Computed values

[r²SCAN] Ir2RuSi2 (P-3m1): E_f = -0.59 eV/atom